Computed values

1. ordered BaS0.2Se0.8 (Immm): DFT (LDA) atomic volume 33.4 A^3/atom